Formula, System, Functional, Remark, ΔE_r averaged over coverage from 0 to this value [eV]
H-terminated Si(111) (one H per top Si atom) with 1.7 HCl per nm² adsorbed, "reaction HCl(g) → HCl(surface, split or whole), simulation cell with a 1.15 nm² cross-section parallel to the surface", RPA@PBEsol//r2SCAN+rVV10, "r2SCAN+rVV10 missed its lab check on metals; a rebuilt layer, which a real surface needn't reach", -0.19
"initially bare Al(110), after adsorbing 8.9 Cl per nm²", "reaction HCl(g) → Cl(surface) + 1/2 H2(g), 0.90 nm² cell", r2SCAN+rVV10, "this method missed its lab check; a rebuilt layer, which a real surface needn't reach", -1.51